Simulation summary

With r²SCAN+rVV10, we obtain for C3H6NO5PZn (P21/c) a hole mass (along c) of 2.5 m_e, a hole mass (along b) of 5.0 m_e and a hole mass (normal to the bc plane) of 46 m_e.
With r²SCAN+U+rVV10, we obtain for tetragonal cesium copper manganese chloride Cs₂CuMnCl₆ (P4/nmm) a hole mass (in the ab plane) of 1.8 m_e and a hole mass (along c) of 0.44 m_e.
Calculations on monoclinic SrAt₂·2H₂O (C2/c) with r2SCAN meta-GGA yield a hole mass (along c) of 0.28 m_e, a hole mass (along b) of 1.9 m_e and a hole mass (normal to the bc plane) of 11 m_e.
With r2SCAN meta-GGA, we obtain for hexagonal gadolinium cadmium aluminum sulfide Gd₃CdAlS₇ (P6₃) a hole mass (in the ab plane) of 2.0 m_e and a hole mass (along c) of 2.4 m_e.
With r²SCAN+rVV10, we obtain for Sn4SiTe6 (Cc) a hole mass (along a) of 0.13 m_e, a hole mass (normal to the ab plane) of 1.1 m_e and a hole mass (along b) of 1.3 m_e.
With r2SCAN meta-GGA, we obtain for La(SeO3)F (P21/m) a hole mass (along a) of 1.1 m_e, a hole mass (normal to the ab plane) of 3.8 m_e and a hole mass (along b) of 8.6 m_e.
Calculations on Tl2MgCrF6 (I4/mmm) with r²SCAN+U yield a hole mass (in the ab plane) of 6.7 m_e.
With r²SCAN+U, we obtain for orthorhombic lithium gallium molybdenum fluoride Li₂GaMoF₈ (Cmmm) a hole mass (along a) of 2.7 m_e and a hole mass (along b) of 5.9 m_e.
Calculations on Cs4ThO4 (C2/m) with r²SCAN+rVV10 yield a hole mass (at 13° from the normal to the ab plane) of 0.94 m_e, a hole mass (along b) of 12 m_e and a hole mass (at 13° from a) of 34 m_e.
With r²SCAN+rVV10, we obtain for KPb2AcCl8 (Pmmm) a hole mass (along a) of 1.6 m_e, a hole mass (along b) of 1.6 m_e and a hole mass (along c) of 1.9 m_e.
With r²SCAN+U, we obtain for monoclinic Ni₂Li₃SbO₆ (C2/m) a hole mass (at 13° from c) of 4.7 m_e, a hole mass (along b) of 8.5 m_e and a hole mass (at 13° from the normal to the bc plane) of 10 m_e.
With r2SCAN meta-GGA, we obtain for hexagonal LuRb₃Si₂O₇ (P6₃/mmc) a hole mass (in the ab plane) of 2.1 m_e.
With r²SCAN+rVV10, we obtain for rhombohedral thallium iridium chloride TlIrCl₆ (R-3m) a hole mass (in the ab plane) of 9.1 m_e and a hole mass (along c) of 1.7 m_e.
Calculations on Rb2UO4 (I4/mmm) with r2SCAN meta-GGA yield a hole mass (in the ab plane) of 3.3 m_e and a hole mass (along c) of 3.0 m_e.
Calculations on hcp Ar (P63/mmc) with r²SCAN+rVV10 yield a hole mass (in the ab plane) of 7.0 m_e and a hole mass (along c) of 6.6 m_e.
With r²SCAN+rVV10, we obtain for trigonal radium gallium tin hydride RaGaSnH (P3m1) a hole mass (in the ab plane) of 0.16 m_e and a hole mass (along c) of 1.2 m_e.
Calculations on Li2YPuTe4 (P2/m) with r²SCAN+rVV10 yield a hole mass (along b) of 0.30 m_e, a hole mass (at 13° from c) of 0.68 m_e and a hole mass (at 13° from the normal to the bc plane) of 3.7 m_e.
Calculations on rhombohedral barium samarium bismuth oxide Ba₂SmBiO₆ (R-3) with r2SCAN meta-GGA yield a hole mass (in the ab plane) of 3.3 m_e and a hole mass (along c) of 3.2 m_e.
With r²SCAN+U, we obtain for Cu2FeGaO4 (P-3m1) a hole mass (in the ab plane) of 3.5 m_e and a hole mass (along c) of 9.9 m_e.
With r²SCAN+rVV10, we obtain for orthorhombic rubidium thallium gold iodide RbTlAu₂I₄ (I222) a hole mass (along c) of 1.3 m_e, a hole mass (along a) of 1.7 m_e and a hole mass (along b) of 1.7 m_e.
Calculations on triclinic V₂ZnTe₂O₁₀ (P-1) with r2SCAN meta-GGA yield a hole mass (at 22° from b) of 0.70 m_e, a hole mass (at 17° from c) of 3.0 m_e and a hole mass (at 6° from the normal to the bc plane) of 7.7 m_e.
With r2SCAN meta-GGA, we obtain for orthorhombic silver manganese tin sulfide AgMnSnS₄ (Imma) a hole mass (along c) of 0.66 m_e, a hole mass (along a) of 1.8 m_e and a hole mass (along b) of 2.5 m_e.
Calculations on monoclinic samarium rhenium oxide Sm₃ReO₈ (P2₁/c) with r2SCAN meta-GGA yield a hole mass (at 2° from c) of 7.2 m_e, a hole mass (along b) of 9.8 m_e and a hole mass (at 2° from the normal to the bc plane) of 11 m_e.
Calculations on monoclinic rubidium lithium yttrium chloride RbLiYCl₅ (C2/c) with r²SCAN+rVV10 yield a hole mass (along b) of 5.0 m_e, a hole mass (at 3° from the normal to the bc plane) of 5.7 m_e and a hole mass (at 3° from c) of 19 m_e.